Calculated properties

crystal; symmetry; system; method; result
orthorhombic Sn2PbTe3; Immm, orthorhombic; (100) slab, 9.0-Å-thick slab; DFT-PBEsol; ionization energy 4.5 eV
orthorhombic ordered Pt4Zn0.5Cd2.5Al; Amm2, orthorhombic; -; DFT (LDA); theoretical E_gap 0.0 eV
orthorhombic CdCaBaSb2; Cmc2_1, orthorhombic; (100) slab, 7.1-Å-thick slab; r2SCAN+D3(BJ)-ATM; ionization energy 3.8 eV
Ga2ZrSc2; -; slab cut parallel to the (101) plane, with a thickness of about 12 Å, orientation given in the ordered crystal's own axes; DFT-PBEsol; mean density of states in a window of roughly ±0.2 eV centred on EF 1.077 states/eV per atom